DFT results

According to DFT (PBEsol), Sr3La3P3TeSe2 [Cm] (remark: doubtful) has a one-third of the trace of the high-frequency dielectric tensor of 9.226 and a n∞ (orientational average) of 3.037.

According to DFT (PBEsol), orthorhombic ZrTi3N4O2 [Amm2] (remark: doubtful: it relaxed to a cell whose proportions differ from the given one's by over 8%) has a one-third of the trace of the high-frequency dielectric tensor of 8.265 and a n∞ (orientational average) of 2.875.

At the DFT (PBEsol) level, orthorhombic RbKAuAs [Ama2] (6 GPa) (remark: doubtful) shows a one-third of the trace of the high-frequency dielectric tensor of 9.694 and a n∞ (orientational average) of 3.114.

At the DFT (PBEsol) level, monoclinic Tl4InBr3I2 [C2/m] shows a one-third of the trace of the high-frequency dielectric tensor of 6.048 and a n∞ (orientational average) of 2.459.

According to AK13, KInCl3 [R3] (+1% biaxial strain in the (0001) plane) has a one-third of the trace of the high-frequency dielectric tensor of 2.717 and a n∞ (orientational average) of 1.648.

At the DFT (PBEsol) level, monoclinic SrAlSiO4F [C2/c] shows a one-third of the trace of the high-frequency dielectric tensor of 2.978 and a n∞ (orientational average) of 1.726.

At the DFT (r2SCAN) level, monoclinic BaSr4N2S2 [C2/m] (remark: doubtful) shows a one-third of the trace of the high-frequency dielectric tensor of 5.306 and a n∞ (orientational average) of 2.304.

According to r²SCAN+D3(BJ)-ATM, Rb2SeCl4IBr [I4mm] (+2.25% shear strain between [100] and [001]) has a one-third of the trace of the high-frequency dielectric tensor of 3.833 and a n∞ (orientational average) of 1.958.